r2SCAN meta-GGA predicts that trigonal SrMgPd2Si2 in P-3m1 has a resistivity times mean free path along worst axis of 73.9 ×10⁻¹⁶ Ω m².